Calculated properties

4H-zinc monosulfide | r2SCAN | energy relative to the P3m1 structure 0.85 meV/atom
4H-carborundum, started as P63mc | PET-OMat-S (machine-learned potential) | energy relative to the P3m1 structure 1.53 meV/atom
wurtzite SiGe (P63mc) | revTPSS | energy relative to the P3m1 structure 18.47 meV/atom
CoZnO2 (#166), started as R-3m | SevenNet-l3i5 (machine-learned potential) | energy relative to the P3m1 structure 77.21 meV/atom
ordered ZnS0.5Se0.5 (#160) | WC (remark: doubtful: it includes the strain energy of another functional's geometry) | energy relative to the P3m1 structure -1.73 meV/atom
6H-germanium carbide (#186), started as P63mc (form 1) | optB88-vdW | energy relative to the P3m1 structure -0.95 meV/atom
2H-CuGaO2 (P63/mmc) | r2SCAN+D3(BJ) (remark: doubtful: it includes the strain energy of another functional's geometry) | energy relative to the P3m1 structure -344.5 meV/atom
SnGe (P63mc) | PBE | energy relative to the P3m1 structure -29.21 meV/atom
NaSbTe2 (P4/mmm) | PBE+D3(BJ) | energy relative to the P3m1 structure -114.0 meV/atom
TiTa (#221) | EAM (force field) | energy relative to the P3m1 structure 19.00 meV/atom
ordered Si0.5Sn0.5 (#225) | PET-OMat-S (machine-learned potential) | energy relative to the P3m1 structure 202.6 meV/atom